Computed values

With LDA, we obtain for TaTiSi2 (P-6m2, #187) ((010) in-plane biaxial strain of -3.6%) a calculated band-gap energy of 0.0 eV.